Calculations on BaPt2As (I-42d) with HISS yield a bulk modulus of 83 GPa.
Experimentally, BaO (Fm-3m) has a density of 5.992 g/cm³ (cubic, single crystal, 298 K) and a = 5.52 Å. Calculations on rock salt barium monoxide with r2SCAN yield a ρ of 5.981 g/cm³, a mean nearest-neighbour distance of 2.771 Å, an a of 5.543 Å and a closest interatomic contact involving barium of 2.771 Å.